AM05 run on TaSiC₂ [P3m1, No. 156], +2.4% (0001) biaxial strain, out-of-plane dimension fixed finished: D(E) averaged from about 0.4 eV below to about 0.4 eV above EF = 0.281 states/eV per atom
PET-OMat-S (machine-learned potential) run on CrMn₂Ni₃P₃ [Amm2, No. 38], -1% isotropic strain within the (010) plane finished: strain-induced change in total energy = 1.797 meV atom⁻¹, direction-averaged in-plane stress σip (positive for tension) = -2.509 GPa